Simulation summary

Calculations on CaHgCd2Se4 (I-42m, #121) with r²SCAN+rVV10 yield a volume of 30.1 Å³ per atom.